Cs₂GeSe₄ (0 0 1) (C2/m), Se-terminated, with Cs beneath
functional: r²SCAN+rVV10
outward relaxation of surface Se atoms relative to the slab center: 0.03 Å

YMgAu₄ (1 1 2̄) (C2/m), YMgAu₄-terminated, with YMgAu₄ beneath
functional: r2SCAN
outward relaxation of surface Au atoms relative to the slab center: -0.04 Å
outward relaxation of surface Y atoms relative to the slab center: 0.04 Å
outward relaxation of surface Mg atoms relative to the slab center: -0.06 Å

BaPr₂MnS₅ (1 0 2) (I4/mcm), Pr-terminated, with S beneath
functional: r2SCAN
outward relaxation of surface Pr atoms relative to the slab center: -0.40 Å

CaGeO3 wollastonite (P-1), (01-1) surface, ending in O over 2 O
functional: r2SCAN
outward relaxation of surface O atoms relative to the slab center: -0.07 Å

Ti2GeSi3 (C2221), (110) surface, ending in 2 Si over 2 Ti
functional: r2SCAN
outward relaxation of surface Si atoms relative to the slab center: -0.67 Å

K₂VO₂F₃ (0 0 1) (Pnma), K-terminated, with F beneath
functional: r2SCAN
outward relaxation of surface K atoms relative to the slab center: -0.20 Å

CaAl2Si2-type BaCd₂As₂ (101̄1), Cd-terminated, with As beneath
functional: r²SCAN+rVV10
outward relaxation of surface Cd atoms relative to the slab center: -0.61 Å

Ag₂Mg₂SeO₆ (1 3 1̄) (C2/m), O-terminated, with 2 O beneath
functional: r2SCAN
outward relaxation of surface O atoms relative to the slab center: -0.09 Å

Na2Ni(SO4)2·4H2O (P21/c), (010) surface, ending in O over O, S (out of SO), OH, O (out of SO), H, OH and Na
functional: r²SCAN+U
outward relaxation of surface O atoms relative to the slab center: -0.24 Å

Nb₂RhPt (0 0 1) (I4/mmm), terminated by half a layer of RhPt, with 2 Nb beneath
functional: r2SCAN
outward relaxation of surface Rh atoms relative to the slab center: -0.21 Å
outward relaxation of surface Pt atoms relative to the slab center: -0.17 Å

In₂SnBi₂ (0 1 0) (C2/m), In₂SnBi₂-terminated, with In₂SnBi₂ beneath
functional: r²SCAN+rVV10
outward relaxation of surface Sn atoms relative to the slab center: -0.20 Å
outward relaxation of surface Bi atoms relative to the slab center: -0.17 Å
outward relaxation of surface In atoms relative to the slab center: -0.06 Å

SrZnF₄ (1 1 2) (I4₁/a), F-terminated, with 2 F beneath
functional: r2SCAN
outward relaxation of surface F atoms relative to the slab center: 0.03 Å